When ZnGaAlTe4 [I-4] is calculated with r²SCAN+rVV10, the Zn root mean square displacement (1D RMSD) at 0 K is 0.050 angstrom, the Ga root mean square displacement (1D RMSD) at 0 K is 0.046 angstrom, the Al root mean square displacement (1D RMSD) at 0 K is 0.054 angstrom and the Te root mean square displacement (1D RMSD) at 0 K is 0.041 angstrom.
When TmCoIn5 [P4/mmm] is calculated with r2SCAN meta-GGA, the Tm root mean square displacement (1D RMSD) at 0 K is 0.034 angstrom, the Co root mean square displacement (1D RMSD) at 0 K is 0.044 angstrom and the In root mean square displacement (1D RMSD) at 0 K is 0.039 angstrom.
We ran r²SCAN+U on CrSnO(BO3) [No. 62] and found that its Cr root mean square displacement (1D RMSD) at 0 K is 0.036 angstrom, its Sn root mean square displacement (1D RMSD) at 0 K is 0.036 angstrom, its B root mean square displacement (1D RMSD) at 0 K is 0.051 angstrom and its O root mean square displacement (1D RMSD) at 0 K is 0.054 angstrom.
When La(SO4)Cl [No. 14] is calculated with r2SCAN meta-GGA, the La root mean square displacement (1D RMSD) at 0 K is 0.037 angstrom, the S root mean square displacement (1D RMSD) at 0 K is 0.042 angstrom, the Cl root mean square displacement (1D RMSD) at 0 K is 0.055 angstrom and the O root mean square displacement (1D RMSD) at 0 K is 0.065 angstrom.
When MgCo2SbO6 [No. 146] is calculated with r²SCAN+U, the Mg root mean square displacement (1D RMSD) at 0 K is 0.049 angstrom, the Co root mean square displacement (1D RMSD) at 0 K is 0.036 angstrom, the Sb root mean square displacement (1D RMSD) at 0 K is 0.028 angstrom and the O root mean square displacement (1D RMSD) at 0 K is 0.051 angstrom.
We ran r2SCAN meta-GGA on VP4 [No. 15] and found that its V root mean square displacement (1D RMSD) at 0 K is 0.040 angstrom and its P root mean square displacement (1D RMSD) at 0 K is 0.045 angstrom.
We ran r2SCAN meta-GGA on KV2SbO8 [Pnma] and found that its K root mean square displacement (1D RMSD) at 0 K is 0.069 angstrom, its V root mean square displacement (1D RMSD) at 0 K is 0.039 angstrom, its Sb root mean square displacement (1D RMSD) at 0 K is 0.032 angstrom and its O root mean square displacement (1D RMSD) at 0 K is 0.065 angstrom.
When Ba2AgBi [No. 225] is calculated with r²SCAN+rVV10, the Ba root mean square displacement (1D RMSD) at 0 K is 0.045 angstrom, the Ag root mean square displacement (1D RMSD) at 0 K is 0.059 angstrom and the Bi root mean square displacement (1D RMSD) at 0 K is 0.039 angstrom.
When LiScSe2 [No. 166] is calculated with r2SCAN meta-GGA, the Li root mean square displacement (1D RMSD) at 0 K is 0.113 angstrom, the Sc root mean square displacement (1D RMSD) at 0 K is 0.048 angstrom and the Se root mean square displacement (1D RMSD) at 0 K is 0.042 angstrom.
We ran r²SCAN+rVV10 on BSe [No. 166] and found that its B root mean square displacement (1D RMSD) at 0 K is 0.055 angstrom and its Se root mean square displacement (1D RMSD) at 0 K is 0.037 angstrom.
We ran r2SCAN meta-GGA on EuGaSn [No. 194] and found that its Eu root mean square displacement (1D RMSD) at 0 K is 0.039 angstrom, its Ga root mean square displacement (1D RMSD) at 0 K is 0.047 angstrom and its Sn root mean square displacement (1D RMSD) at 0 K is 0.040 angstrom.
We ran r2SCAN meta-GGA on Na3SbS3 [No. 198] and found that its Na root mean square displacement (1D RMSD) at 0 K is 0.078 angstrom, its Sb root mean square displacement (1D RMSD) at 0 K is 0.043 angstrom and its S root mean square displacement (1D RMSD) at 0 K is 0.063 angstrom.
When Nb3Si [No. 82] is calculated with r2SCAN meta-GGA, the Nb root mean square displacement (1D RMSD) at 0 K is 0.035 angstrom and the Si root mean square displacement (1D RMSD) at 0 K is 0.046 angstrom.
We ran r²SCAN+U on olivine Co2SiO4 and found that its Co root mean square displacement (1D RMSD) at 0 K is 0.041 angstrom, its Si root mean square displacement (1D RMSD) at 0 K is 0.041 angstrom and its O root mean square displacement (1D RMSD) at 0 K is 0.054 angstrom.
We ran r²SCAN+rVV10 on In3Te2Se [No. 139] and found that its In root mean square displacement (1D RMSD) at 0 K is 0.046 angstrom, its Te root mean square displacement (1D RMSD) at 0 K is 0.041 angstrom and its Se root mean square displacement (1D RMSD) at 0 K is 0.051 angstrom.
We ran r2SCAN meta-GGA on CaPt5 [P6/mmm] and found that its Ca root mean square displacement (1D RMSD) at 0 K is 0.060 angstrom and its Pt root mean square displacement (1D RMSD) at 0 K is 0.031 angstrom.